Crystal	Space group	Method	Electron MFP at 300 K from r²SCAN [nm]
InNbS2	P-6m2	phonons alone in r²SCAN, at 300 K	5.4